Computed values

| Crystal | Space group | Functional | Remark | Polycrystalline transverse sound velocity [km s⁻¹] | Elastic Debye temperature θD [K] |
|---|---|---|---|---|---|
| CuPdCo₈Ni | Cm | PET-OMat-S (machine-learned potential) | - | 2.966 | 438.5 |
| Cd₂ZnHg₅S₂Te₆ | Cm | Stillinger-Weber (force field) | - | 1.579 | 168.7 |
| Sc₈Pd₄AgHgIn₂ | P2/m | SevenNet-l3i5 (machine-learned potential) | - | 1.435 | 178.3 |
| Cd5HgS3Te2Se | Cm | Stillinger-Weber (force field) | - | 2.174 | 237.0 |
| La3Al4 | Immm | DFT (PBEsol) | - | 1.772 | 198.5 |
| Fe2Co7Al3 | Immm | PET-OMat-S (machine-learned potential) | - | 3.429 | 505.7 |
| CuNi₃O₄ | Fmmm | MACE-MPA-0 (machine-learned potential) | - | 2.456 | 370.5 |
| MgBeSi₂AsP₃ | P1 | r2SCAN meta-GGA | - | 4.246 | 523.5 |
| FeIr4Zn | P4/mmm | DFT (PBEsol) | not the ground state | 2.772 | 386.3 |
| Ba4Mg4PbGe3 | I4mm | PET-OMAD-S (machine-learned potential) | - | 2.008 | 215.1 |
| BeZnSiGeAs4 | I-4 | DFT (PBEsol) | - | 3.156 | 380.4 |
| CdHgZn₂S₃Se | Cm | r2SCAN meta-GGA | - | 2.010 | 235.4 |
| Ni6SiGe | Fm-3m | r2SCAN meta-GGA | - | 3.495 | 526.7 |
| Ni₆Co₄CuAl | Imm2 | MACE-MPA-0 (machine-learned potential) | - | 3.311 | 491.9 |
| BaZnSeS | P2/m | MACE-MPA-0 (machine-learned potential) | - | 1.723 | 175.1 |
| ordered Mg₃Si₀.₅Ge₁.₅ | Amm2 | PET-OMAD-S (machine-learned potential) | - | 2.664 | 329.1 |